Computed values

HfO2, tetragonal, S.G. P42/nmc, 12.5% of cation sites occupied by Si (stress-free, one quasi-random Hf28Si4O64 cell) was studied in r2SCAN meta-GGA (remark: the same calculation in r2SCAN+rVV10 missed its lab check; the monoclinic phase is strongly distorted; the tetragonal cell is distorted, and is tetragonal only on average), where its energy relative to the monoclinic phase equals 27.7 meV per formula unit.

Within r2SCAN meta-GGA, tetragonal (P42/nmc) ZrO2 with Ge on 12.5% of the cation sites (stress-free, one quasi-random Zr28Ge4O64 cell) (remark: the same calculation in r2SCAN+rVV10 missed its lab check; the monoclinic phase is strongly distorted; the tetragonal cell is distorted, and is tetragonal only on average) is found to have an energy relative to the monoclinic phase of 1.3 meV per formula unit.

antipolar orthorhombic (Pbca) HfO2 with Si on 12.5% of the cation sites, with the dopants clustered on neighbouring sites (stress-free, Hf28Si4O64 cell) was studied in DFT-LDA (remark: not checked against measurements; the monoclinic phase is strongly distorted), where its energy relative to the monoclinic phase equals 85.0 meV per formula unit.

Ti:HfO2 in the non-polar Pbcn phase, 37.5% Ti on cation sites (stress-free, one quasi-random Hf20Ti12O64 cell) was studied in HSE06 on r²SCAN+rVV10 geometries (remark: not checked against measurements), where its energy relative to the monoclinic phase equals -17.2 meV per formula unit.